{"formula": "(100)-oriented RhAl8 surface", "sg": "I4/mmm", "case": "12.6 Å film", "xc": "DFT-r2SCAN", "surface energy γ [J m-2]": 1.1}
{"formula": "(11-20)-oriented BaRuPtO6 surface", "sg": "P312", "case": "10.5 Å film", "xc": "optB88-vdW", "remark": "doubtful: it includes the strain energy of another functional's geometry", "surface energy γ [J m-2]": 1.0}